First-principles data

## IrNi4(100) surface in I4/m, 8.4 Å thick layer
LDA results
remark: doubtful: the smearing may have much effect on the result
magnetic moment: 0.41 μ_B/atom

## BaY2NiO5(100) surface in Immm, 5.6 Å thick layer
HSE06 results
remark: not the ground state; doubtful: two programs disagree under PBEsol
magnetic moment: 0.22 μ_B/atom

## PtNi2Cu5 in I4/mmm, (100) surface, 3.6 Å film
r2SCAN results
magnetic moment: 0.20 μ_B/atom

## CsVI3(10-10) surface in P6_3/mmc, 20.7 Å thick layer
r2SCAN+D3(BJ)-ATM results
remark: not the ground state
magnetic moment: 0.60 μ_B/atom